DFT results

Calculations on K3TaNb2O9 in Cmmm (+0.8% equibiaxial strain in (001)) with GGA-PBE yield a computed smallest direct gap of 1.824 eV. With GGA-PBE, we obtain for rock-salt PbTe in Fm-3m (-1.5% equibiaxial strain in (110)) a computed smallest direct gap of 0.723 eV. Measurements on unstrained PbTe (rocksalt, Fm-3m) find a smallest direct gap of 0.32 eV (300 K).